First-principles data

Within GGA-PBE, a neutral vacant beryllium site (Va$_\text{Be}$) in LiBe$_2$ [Fd$\bar{3}$m, no. 227] (48-atom cell, Be-rich) is found to have a formation energy of 1.3 eV.

Within optB86b-vdW, a neutral Ti vacancy in TiTaC2 [R-3m] (32-atom cell, from the pure elements) (remark: doubtful: it includes the strain energy of another functional's geometry) is found to have a formation energy of 7.4 eV.

Within GGA-PBE, a neutral vacant germanium site (Va$_\text{Ge}$) (site 4 of 5) in ordered Ge$_{0.625}$Si$_{0.375}$ [P1, no. 1] (32-atom cell, Si-rich) (remark: doubtful: it includes the strain energy of another functional's geometry) is found to have a formation energy of 2.7 eV.

Within GGA-PBE, a neutral vacant tantalum site (Va$_\text{Ta}$) in TaTiSi$_4$ [F222, no. 22] (36-atom cell, from the pure elements) is found to have a formation energy of 3.4 eV.

A neutral vacant antimony site (Va$_\text{Sb}$) (site 1 of 5) in Ga$_6$AsSb$_5$ [P3m1, no. 156] (36-atom cell, from the pure elements) was studied in DFT-LDA (remark: doubtful), where its formation energy equals 2.6 eV.

A neutral vacant zirconium site (Va$_\text{Zr}$) (site 1 of 2) in ordered Hf$_{0.25}$Zr$_{0.75}$O$_2$ [Amm2, no. 38] (24-atom cell, from the pure elements) was studied in WC (remark: doubtful: it includes the strain energy of another functional's geometry), where its formation energy equals 16.5 eV.

Neutral lithium on the sodium site (Li$_\text{Na}$) in Ta$_2$LiNaO$_6$ [R3, no. 146] (40-atom cell, from the pure elements) was studied in WC (remark: doubtful: it includes the strain energy of another functional's geometry), where its formation energy equals -0.1 eV.

Within GGA-PBE, a neutral copper interstitial (Cu$_\text{i}$) in ordered Hg$_{0.5}$Zn$_{0.5}$S [P6$_3$mc, no. 186] (32-atom cell, from the pure elements) (remark: doubtful: it includes the strain energy of another functional's geometry) is found to have a formation energy of 1.8 eV.

Within TPSS, a neutral vacant selenium site (Va$_\text{Se}$) (site 2 of 3) in ordered PtS$_{0.5}$Se$_{1.5}$ [P3m1, no. 156] (24-atom cell, from the pure elements) (remark: doubtful: it includes the strain energy of another functional's geometry) is found to have a formation energy of 1.6 eV.

In the lab, Si (Fd-3m) shows a vacancy formation energy of 3.6 eV (error 0.5 eV). Within modified Tersoff (force field), the neutral vacancy (Va$_\text{Si}$) in silicon (Si) [I4$_1$/amd, no. 141] (under +1% of biaxial strain in the (001) plane, 32-atom cell, from the pure elements) is found to have a formation energy of 3.5 eV.

Within r²SCAN, a neutral Se vacancy (site 2 of 3) in Mo4Se3Te5 [Cm] (24-atom cell, from the pure elements) (remark: doubtful: it includes the strain energy of another functional's geometry) is found to have a formation energy of 3.4 eV.

Within PW91, a neutral vacant tungsten site (Va$_\text{W}$) in WGeSi [I4mm, no. 107] (27-atom cell, from the pure elements) (remark: doubtful: it includes the strain energy of another functional's geometry) is found to have a formation energy of 1.9 eV.

Within GGA-PBE, a neutral vacant arsenic site (Va$_\text{As}$) in CuAu-ordered Ga$_{0.5}$Al$_{0.5}$As [P$\bar{4}$m2, no. 115] (32-atom cell, from the pure elements) is found to have a formation energy of 3.6 eV.

Within GGA-PBE, neutral V_Se (next to 2 Al and 1 Ga) in a sheet of Al2GaInSe4 (32-atom cell, μi = μi(pure element)) is found to have a formation energy of 3.2 eV.

Within MS2, a neutral Hf vacancy (15-fold site) in Hf5Ga3 [P63/mcm] (32-atom cell, Ga-rich) (remark: doubtful: it includes the strain energy of another functional's geometry) is found to have a formation energy of 3.0 eV.

Within r2SCAN+rVV10, a neutral vacant sulfur site (Va$_\text{S}$) in barium disulfide (BaS$_2$) [C2/c, no. 15] (24-atom cell, S-rich) is found to have a formation energy of 1.1 eV.

A neutral Ta-on-Mo antisite in TaMoS4 [P-6m2] (24-atom cell, from the pure elements) was studied in GGA-PBEsol (remark: doubtful: it includes the strain energy of another functional's geometry), where its formation energy equals -0.5 eV.

Within PW91, a neutral copper interstitial (Cu$_\text{i}$) in PbMgSeTe [R3m, no. 160] (28-atom cell, from the pure elements) (remark: doubtful: it includes the strain energy of another functional's geometry) is found to have a formation energy of 1.3 eV.

A neutral hydrogen interstitial (H$_\text{i}$) in tungsten (W) (32-atom cell, from the pure elements) was studied in PET-MAD-S 1.6 (machine-learned potential), where its formation energy equals 1.1 eV.

A neutral vacant nitrogen site (Va$_\text{N}$) (site 3 of 3) in ordered Ta$_{0.125}$Nb$_{0.875}$N [Fmm2, no. 42] (32-atom cell, from the pure elements) was studied in PET-MAD-S 1.6 (machine-learned potential), where its formation energy equals 3.5 eV.

Within WC, neutral iron on the bismuth site (Fe$_\text{Bi}$) (site 1 of 2) in FeBi$_2$LaO$_6$ [R3, no. 146] (30-atom cell, from the pure elements) (remark: doubtful: it includes the strain energy of another functional's geometry) is found to have a formation energy of 0.9 eV.

Within r²SCAN, a neutral vacant calcium site (Va$_\text{Ca}$) in cotunnite-type calcium fluoride (24-atom cell, F-rich) (remark: doubtful: it includes the strain energy of another functional's geometry) is found to have a formation energy of 1.7 eV.

A neutral vacant tellurium site (Va$_\text{Te}$) in palladium ditelluride (PdTe$_2$) [Pa$\bar{3}$, no. 205] (24-atom cell, Te-rich) was studied in GGA-PBEsol (remark: doubtful), where its formation energy equals 1.8 eV.

A neutral vacant silicon site (Va$_\text{Si}$) (site 9 of 9) in ordered Ge$_{0.25}$Si$_{0.75}$ [Pm, no. 6] (24-atom cell, Ge-rich) was studied in r²SCAN, where its formation energy equals 3.3 eV.

Within PBE+D3(BJ), a neutral vacant oxygen site (Va$_\text{O}$) (site 2 of 6) in Al$_2$GaInO$_6$ [Cm, no. 8] (30-atom cell, from the pure elements) (remark: doubtful: it includes the strain energy of another functional's geometry) is found to have a formation energy of 5.7 eV.

A neutral vacant oxygen site (Va$_\text{O}$) (5-fold site) in Cu$_3$Ba$_2$LuO$_6$ [P4/mmm, no. 123] (48-atom cell, from the pure elements) was studied in GGA-PBEsol, where its formation energy equals 4.2 eV.

A neutral vacant molybdenum site (Va$_\text{Mo}$) in MoNbN$_2$ [P$\bar{6}$m2, no. 187] (36-atom cell, from the pure elements) was studied in GGA-PBEsol, where its formation energy equals 0.1 eV.

Within PBEsol+D3(BJ), a neutral vacant magnesium site (Va$_\text{Mg}$) (site 5 of 6) in Mg$_6$S$_3$SeTe$_2$ [Pmm2, no. 25] (24-atom cell, from the pure elements) (remark: doubtful: it includes the strain energy of another functional's geometry) is found to have a formation energy of 5.6 eV.

Within r²SCAN, a neutral vacant niobium site (Va$_\text{Nb}$) (site 4 of 4) in Nb$_6$BC$_3$ [C2, no. 5] (30-atom cell, from the pure elements) is found to have a formation energy of 3.1 eV.

A neutral vacant tin site (Va$_\text{Sn}$) in CdSnSeTe [R3m, no. 160] (28-atom cell, from the pure elements) was studied in GGA-PBEsol, where its formation energy equals 0.6 eV.

A neutral vacant arsenic site (Va$_\text{As}$) in Al$_3$As$_2$Sb [I$\bar{4}$m2, no. 119] (30-atom cell, from the pure elements) was studied in DFT-LDA (remark: doubtful: it includes the strain energy of another functional's geometry), where its formation energy equals 4.3 eV.

A neutral vacant selenium site (Va$_\text{Se}$) in ordered ZnS$_{0.5}$Se$_{0.5}$ [P$\bar{4}$m2, no. 115] (32-atom cell, from the pure elements) was studied in GGA-PBEsol, where its formation energy equals 3.4 eV.